- an extra Cd atom in hydrogenated amorphous silicon carbonitride (SiCN:H) with 39% H, Fermi level at mid-gap: DD-PBE0 on r2SCAN geometries (remark: not checked against measurements; the glass is a bond-switching model; no lower charge was tried) most stable charge state 0.00 e
- single Li interstitial in amorphous sp² BN, Fermi energy at midgap: r2SCAN+rVV10 on r2SCAN geometries (remark: not checked against measurements; the glass is a bond-switching model) most stable charge state 1 e
- an extra Sc atom in amorphous Si3N4, Fermi level at mid-gap: PBEsol on r2SCAN geometries (remark: not checked against measurements; a learned potential made the glass; the guest binds to a flaw of the glass in some cells) most stable charge state 1 e
- an extra Na atom in amorphous Si3N4, Fermi level at mid-gap: r2SCAN+rVV10 on r2SCAN geometries (remark: not checked against measurements; a learned potential made the glass; the guest binds to a flaw of the glass in some cells) most stable charge state 1 e